tetragonal Sr2GaTaO6 (space group I4/m), -1% biaxial strain in the (001) plane
functional: PBE
lowest optical-branch frequency at the BZ center (negative for an imaginary mode): 44.71 1/cm
direction-averaged optical dielectric constant: 4.519
n_avg (long-wavelength limit, mean over directions): 2.126
birefringence (n_e − n_o): 0.018

rhombohedral Al4P2AsSb (space group R3m)
functional: PBE
average volume per atom: 23.6 Å³/atom

orthorhombic Cu6SnGe (space group Pmm2), +3% uniaxial strain along [001]
functional: PBE
distance from Cu to its farthest first-shell neighbor: 2.986 Å
mean transverse normal strain: -1.097 %

rhombohedral Sn2SSe (space group R-3m), on the lattice of Pb2SSe
functional: PET-OMat-S (machine-learned potential)
VRH shear modulus G: 21.23 GPa
aggregate Young's modulus Y (VRH): 52.94 GPa
elastic stiffness coefficient c11: 61.36 GPa
elastic stiffness coefficient c12: 18.53 GPa
elastic stiffness coefficient c13: 24.83 GPa
elastic stiffness coefficient c33: 54.50 GPa

orthorhombic SiSe2 (space group Ibam)
functional: PBE+D3(BJ)
lowest optical-branch frequency at the BZ center (negative for an imaginary mode): 56.31 1/cm
direction-averaged optical dielectric constant: 5.618
n_avg (long-wavelength limit, mean over directions): 2.370

trigonal GeBi2Sb2Te7 (space group P3m1), +1.5% biaxial strain in the (0001) plane
functional: HSE06@PBE
remark: doubtful: the step to a band edge, which was taken from another method's bands, may not hold here
calculated E_g (direct): 0.367 eV

rhombohedral Hg2SSe (space group R3m), on the lattice of Pb2SSe
functional: MACE-MPA-0 (machine-learned potential)
remark: without LO-TO splitting
top zone-centre optical mode: 185 1/cm

trigonal Ta2WMoSe8 (space group P3m1)
functional: PBE+D3(BJ)
length of lattice vector a: 3.351 Å
cell parameter along the c axis: 25.35 Å
theoretical density: 8.578 g/cm3
average nearest-neighbor distance: 2.562 Å

monoclinic Ge2SiN4 (space group P21/m), -0.75% biaxial strain in the (001) plane
functional: SevenNet-l3i5 (machine-learned potential)
average volume per atom: 11.9 Å³/atom

rock-salt MgSe (space group Fm-3m), +0.75% uniaxial strain along [110]
functional: PBE
theoretical density: 4.087 g/cm3
average nearest-neighbor distance: 2.749 Å
shortest bond length from Se to its first coordination sphere: 2.749 Å
distance from Se to its farthest first-shell neighbor: 2.762 Å
mean transverse normal strain: -0.164 %
measured: unstrained MgSe (rock salt, Fm-3m): density 4.2 g/cm³

tetragonal Ag2Li2PF (space group P4mm), at 10 GPa
functional: CHGNet 0.3.0 (machine-learned potential)
average volume per atom: 12.7 Å³/atom

rhombohedral Li2SnMoO6 (space group R3)
functional: PBE
static ε_r: 39.1

tetragonal TiTaAl6 (space group P4/mmm)
functional: PBE
heat of formation: -0.36 eV per atom

Cs2AgAlF6 (space group Fm-3m)
functional: MACE-MPA-0 (machine-learned potential)
longitudinal wave velocity of the polycrystalline aggregate: 3.321 km s⁻¹
transverse wave speed c_T in a polycrystalline solid: 1.440 km s⁻¹
elastic Debye temperature θ_D: 187.1 K

Sr2HfTiO6 (space group P4/mmm)
functional: PBEsol
electron band mass: 0.61 m₀

wurtzite MgTe
functional: GW (G0W0@LDA)
calculated band gap E_g: 3.43 eV
measured: band gap 3.49 eV (β, wurtzite, direct)